formula & space group & case & method & result \\
\hline
(010) SnGeTe2 surface & Cm & t_film = 6.5 Å & PBEsol & CBM depth below vacuum 4.26 eV \\
CuPt-ordered InGaSb2 & R3m & - & MACE-MPA-0 (machine-learned potential) & atomic volume 33.0 Å³/atom \\